amorphous SiO₂ with 4.1×10¹⁴ OH/cm², MoOF4 adsorbed on a full inhibitor layer of (dimethylamino)trimethylsilane (bound by SiMe3(NMe2) + H* → SiC3H9* + C2H7N; 2.8 per nm²), less one molecule per cell,, surface cell area 1.45 nm² by HSE06-D3(BJ)//r²SCAN+rVV10 (remark: not checked against measurements; one patch of a glass that a learned potential made; the slab has a lower form) → molecular adsorption energy (negative if bound) -0.79 eV
gaseous Re(O)Me⁺, quartet, cation of: methyloxorhenium by ωB97X-D3(BJ) (remark: a ground state's spin is unsure) → Hirshfeld charge on the Re atom 1.00 e, Hirshfeld charge on the O atom -0.13 e, Hirshfeld charge on the methyl ligand 0.13 e, Hirshfeld spin population on the Re atom 2.84, Hirshfeld spin population on the O atom 0.06, Hirshfeld spin population on the methyl ligand 0.10
non-crystalline Si₄O₅N₂, one Cl2 molecule by PBE0-D3(BJ) on r²SCAN+rVV10 geometries (remark: not checked against measurements; a learned potential made the glass; for the intact gas, which may also react with the glass) → solution energy at the lowest site (from the free gas, negative if bound, median over 5 cells) -0.12 eV
P42/nmc tetragonal HfO₂, Dy on 18.8% of cation sites, compensating O vacancies on 4.69% of O sites, zero stress, one Hf₂₆Dy₆O₆₁ special quasirandom structure (SQS) by r²SCAN+rVV10 (remark: the tetragonal cell is distorted, and is tetragonal only on average; nearer to cubic than to tetragonal) → effective coordination number of Dy 7.2, mean bond length of Dy 2.326 Å, effective coordination number of Hf 6.7, mean bond length of Hf 2.135 Å, effective coordination number of O 3.5, mean bond length of O 2.158 Å
hafnium(IV) oxide, O recoil, monoclinic baddeleyite structure, axes a < b < c, β = 99°, bonded to 4 Hf, 192-atom cell at 0 K, kicked along [1 0.07 0.37], 61° from pointing at a bonded neighbour, on a line that passes 0.9 Å from the O atom 2.8 Å ahead, one trajectory after a recoil of 27.1 eV by r²SCAN molecular dynamics → kinetic energy of the struck atom (at 2.49 fs) 26.09 eV, kinetic energy of the struck atom (at 3.74 fs) 24.98 eV, kinetic energy of the struck atom (at 5.64 fs) 22.69 eV, kinetic energy of the struck atom (at 8.29 fs) 18.43 eV, kinetic energy of the struck atom (at 12.77 fs) 13.09 eV, kinetic energy of the struck atom (at 19.17 fs) 2.43 eV
GaN [P63mc], wurtzite structure, in shear on (11-20) along [0001], other stresses relaxed by r2SCAN → volume change (at 21% shear strain) -0.9 %, volume change (at 24.5% shear strain) -1.2 %, volume change (at 28% shear strain) -1.5 %, volume change (at 31.5% shear strain) -1.8 %
a-Al₂O₃/a-InGa₃Zn₂O₈ stack, model's 17 Zn atoms bonded to four O in the amorphous InGa3Zn2O8 in a stack by PBEsol on HSE06 geometries (remark: atoms' shifts narrowly missed their lab check; one small model of the interface) → mean initial-state Zn 2p binding-energy shift (relative to the mean line inside the amorphous InGa3Zn2O8) -0.05 eV, lowest initial-state Zn 2p binding-energy shift (relative to the mean line inside the amorphous InGa3Zn2O8) -0.69 eV, highest initial-state Zn 2p binding-energy shift (relative to the mean line inside the amorphous InGa3Zn2O8) 0.47 eV
cubic nickel monoaluminide [Pm3̄m], freestanding 1.27-nm-diameter nanowire oriented along the [111] direction, 54 atoms/cell, cell formula Al₂₇Ni₂₇, 300 K, I ∥ wire axis by r2SCAN (remark: not checked against measurements) → ballistic conductance 12.2 G₀, ballistic conductance per cross-sectional area 0.743 ×10¹⁵ S/m², ratio to the bulk's ballistic conductance per area 0.687, ratio to the bulk's conductivity (at the same constant relaxation time) 0.469
clean (0001) surface of ruthenium, reaction NH3 → NH2* + H*, surface cell area 1.01 nm² by rev-vdW-DF2//r²SCAN+rVV10 (remark: r2SCAN+rVV10 missed its lab check on barriers) → activation barrier (from the adsorbed state) 1.20 eV, transition-state energy (relative to the separated reactants) 0.02 eV
pristine copper (111) substrate, reacted I2 (split into 2 × I (on Cu)), at a coverage of 1.14/nm² by r²SCAN on r²SCAN+rVV10 geometries (remark: other products may be lower) → work function with the adsorbate 4.71 eV
gas-phase dissociative ionization e⁻ + Ir(acac)(CO)2 → Ir(CO)2⁺ + acac + 2 e⁻, acac: acetylacetonato by ωB97M-V//ωB97X-D3(BJ) (remark: not checked against measurements; a ground state's spin is unsure) → thermochemical threshold energy at 0 K 12.84 eV
amorphous phase of In-Ga-Zn-O with 5:1:6 cation stoichiometry, Zn atom (bonded to 5 O; to 4 O without the defect; 2.36 Å from the defect) at interstitial H (charge -1; as a hydroxyl; nearest metals Zn at 2.3 Å, Zn at 2.4 Å, Zn at 2.8 Å, Zn at 2.8 Å and In at 2.8 Å) by r2SCAN (remark: such values missed their lab check; a learned potential made the glass; it may ionize in a larger cell; metals trap two of the electrons, and in HSE06 such forms are almost never as stable as charge +1; includes a lasting rearrangement of the glass) → quadrupole coupling C_Q of ⁶⁷Zn -10.0 MHz, field-gradient asymmetry η 0.82
pseudomorphic V/Au(100) by r²SCAN+rVV10 → biaxial misfit strain (positive if stretched) (against its own bcc (100)) -2.5 %
gas-phase reaction Al(MeCp)Cl2 → AlHCl2 + cyclo[C(CH2)CHCHCHCH] by r²SCAN+rVV10//PBE0-D3(BJ) (remark: not checked against measurements) → reaction enthalpy at 298 K 214.7 kJ/mol
non-resonant production of the Be⁺/Cl⁻ ion pair by electron impact on gaseous BeCl by B2GP-PLYP-D3(BJ)//ωB97X-D3(BJ) (remark: not checked against measurements) → thermochemical threshold energy at 0 K 9.45 eV
amorphous Al2O3 with 7.2 OH per nm², reaction MoCl5 → MoCl4* + Cl* at a full inhibitor layer of benzenethiol (bound by PhSH + OH* → C6H5S* + H2O; 2.7 per nm²), less one molecule per cell,, 1.11 nm² cell by r²SCAN+rVV10 (remark: not checked against measurements; one patch of a glass that a learned potential made; the slab has a lower form) → transition-state energy (relative to the separated reactants) -0.92 eV, activation barrier (from the adsorbed state) 0.77 eV, shift of the transition-state energy by the inhibitor (inhibited less uninhibited surface, each at its best site) 0.84 eV, reaction energy (from the separated reactants to the adsorbed products) -1.26 eV
gas-phase dissociation GeEt → Ge + C2H5 by CCSD(T)//ωB97X-D3(BJ) (remark: not checked against measurements; an atom's spin-orbit lowering may be too small) → bond dissociation energy at 0 K 2.41 eV
SiI₃OCH(CH₂N(CH₃)₂)(CH₃)* → dmap* + SiI₃* on Si-terminated NiSi₂(111), dmap: 1-dimethylamino-2-propoxide by RPBE//rev-vdW-DF2 (remark: only an estimate, as no saddle converged; the reactant is unbound in this method, so this means little) → activation barrier from the adsorbed reactant 0.54 eV
polar orthorhombic (Pca21) HfO₂ with Ca on 6.25% of the cation sites and compensating vacancies on 3.12% of the O sites, (111) film, in-plane biaxial strain 0%, a single quasi-random Hf₃₀Ca₂O₆₂ configuration by r2SCAN (remark: not checked against measurements) → lattice constant a 5.253 Å, lattice constant b 5.036 Å, lattice constant c 5.104 Å
2H-MoS2 [P63/mmc], interstitial Au by DD-RSH-CAM → distance from the Au atom to its nearest neighbour, S (charge +1) 2.21 Å, distance from the Au atom to its nearest neighbour, S (charge 0) 2.54 Å, distance from the Au atom to its nearest neighbour, S (charge -1) 2.54 Å
single In atom on freestanding pristine graphene, where the adatom comes to rest by r²SCAN+rVV10 → Bader charge of In 0.71 e, shortest In-C distance 2.79 Å
clean (001) surface of C54-type TiSi₂, reaction HfCl4 → HfCl3* + Cl* at a full inhibitor layer of 3-hexyne (bound by hexyne → C6H9* + H*; 2.6 per nm²), surface cell area 1.57 nm² by r²SCAN+rVV10 (remark: an unconfirmed saddle; other bonds change too; the slab has a lower form) → Bader charge of the reacting Hf atom at the transition state 2.10 e, Bader charge of the reacting Cl atom at the transition state -0.67 e
gas-phase reaction Al(MeCp)Cl2 → Al(MeCp)Cl + Cl by RPBE//PBE0-D3(BJ) (remark: not checked against measurements) → reaction enthalpy at 298 K 424.8 kJ/mol
CH₂NH* → CH₂* + NH* over Ni-terminated δ-Ni₂Si (100) (b < a < c) by r²SCAN+rVV10//rev-vdW-DF2 (remark: the same calculation in rev-vdW-DF2 missed its lab check) → activation barrier from the adsorbed reactant 1.46 eV, energy of the transition state relative to the gas-phase reactant -0.35 eV
the gas-phase reaction Rh(MeCp)(CO)2 → Rh(MeCp)(CO) + CO by PBE0-D3(BJ) (remark: not checked against measurements; a ground state's spin is unsure) → bond dissociation enthalpy at 298 K 236.0 kJ/mol, reaction entropy at 298 K and 1 bar 154 J/(mol K)
gas-phase reaction Hf(NiPr2)(OMe)3 → Hf(OMe)3 + NiPr2 by ωB97M(2)//PBE0-D3(BJ) (remark: not checked against measurements) → bond dissociation enthalpy at 298 K 380.5 kJ/mol
shorted thin-film capacitor of wurtzite-structured Al₀.₆₇Sc₀.₃₃N(0001) with N-terminated ZrN(111) as top and bottom electrodes, monodomain layer 8 cation planes thick, lower-fraction cation ordered into zigzag chains, abrupt junctions, B1-phase ZrN strained to be commensurate with the layer, plane index rising toward the interface P points to by r²SCAN+rVV10 (remark: not checked against measurements; an electrode reconstructed) → out-of-plane polar cation-anion offset in cation plane 1 0.47 Å, out-of-plane polar cation-anion offset in cation plane 2 0.48 Å, out-of-plane polar cation-anion offset in cation plane 3 0.48 Å, out-of-plane polar cation-anion offset in cation plane 4 0.48 Å, out-of-plane polar cation-anion offset in cation plane 5 0.48 Å, out-of-plane polar cation-anion offset in cation plane 6 0.48 Å
the gas-phase dissociation InMe(PH3) → InMe + PH3 by ωB97M-V//ωB97X-D3(BJ) (remark: not checked against measurements) → bond dissociation energy at 0 K 0.13 eV
aqueous conversion of [Hf(C2H5NO2)(OH)2(H2O)3]²⁺ (pentagonal bipyramidal, singlet, ligand bound by 2 carboxyl O, protonated at amine N) to [Hf(C2H5NO2)(OH)2(H2O)3]²⁺ (octahedral, singlet, ligand bound by 1 carboxyl O, protonated at amine N), ligand, in any protonation state: glycinate by ωB97M-V/SMD//B3LYP-D4 with 12 explicit outer waters and a learned potential's vibrations (remark: not checked against measurements; unsure by about 10 kJ/mol) → standard Gibbs energy change at 25 °C 20.0 kJ/mol
OH adsorbed on 4H-SiC(0001), with one H on each top Si atom, coverage 1.02 per nm², reacted: OH2 (with H from the surface, unbound) by r²SCAN+rVV10 (remark: not checked against measurements; other products may be lower) → reactive adsorption energy from the gas (negative if exothermic) -1.48 eV
triclinic ordered Hf₀.₅Zr₀.₅O₂ [P1̄], N interstitial (Nᵢ), alloy with ordered site occupancies by HSE06 (remark: a lower state may be missing; the guest may have taken a host atom's site; a further charge may be stable; this method missed its lab check) → lowest stable charge -3 e
the reaction CH2CC* + O* → CHCC* + OH* on Ni(111) by rev-vdW-DF2 (remark: not checked against measurements) → reaction energy (each species adsorbed separately) 0.39 eV